Simulation summary

triclinic C$_{40}$H$_{28}$MnN$_{2}$O$_{6}$ in P$\bar{1}$, no. 2
functional: r2SCAN+rVV10
E$_{form}$: -0.14 eV/atom